First-principles data

lithium gallium niobium oxide (Li₃Ga₂Nb₄O₈) in P-3m1, #164
functional: DFT (r2SCAN)
D_calc: 5.99 g cm⁻³
E_coh per atom: 5.77 eV atom⁻¹
electronic DOS g(EF): 0.043 per eV per atom

Ac₂MgGeO₆ in R-3, #148
functional: DFT (r2SCAN)
D_calc: 8.76 g cm⁻³
E_coh per atom: 6.09 eV atom⁻¹

Ti2AgGa4Al in P4/mmm
functional: DFT (r2SCAN)
D_calc: 6.78 g cm⁻³
E_coh per atom: 3.73 eV atom⁻¹
electronic DOS g(EF): 0.37 per eV per atom

zirconium telluride (Zr₄Te₉) in R-3m, #166
functional: r2SCAN+rVV10
D_calc: 6.21 g cm⁻³
energy relative to competing phases: 86 meV per atom
E_coh per atom: 4.47 eV atom⁻¹
electronic DOS g(EF): 0.32 per eV per atom

potassium arsenide (K₅As₄) in P1, #1
functional: r2SCAN+rVV10
D_calc: 2.62 g cm⁻³
energy relative to competing phases: 90 meV per atom
E_coh per atom: 2.37 eV atom⁻¹
electronic DOS g(EF): 0.13 per eV per atom

manganese silicide (Mn₅Si₂) in P4₁2₁2, #92
functional: DFT (r2SCAN)
D_calc: 6.14 g cm⁻³
energy relative to competing phases: 74 meV per atom
E_coh per atom: 3.88 eV atom⁻¹
electronic DOS g(EF): 0.62 per eV per atom
observed: density = 6.353 g/cm³ (low-temperature, Mn5Si2 type)

manganese cobalt aluminum antimonide (Mn₂Co₄AlSb) in I4₁/amd, #141
functional: DFT (r2SCAN)
D_calc: 8.34 g cm⁻³
energy relative to competing phases: -15 meV per atom
E_coh per atom: 4.22 eV atom⁻¹
electronic DOS g(EF): 0.30 per eV per atom

LaGa₅Pb intermetallic in P4/nmm, #129
functional: DFT (PBEsol)
D_calc: 7.57 g cm⁻³
energy relative to competing phases: 42 meV per atom
electronic DOS g(EF): 0.30 per eV per atom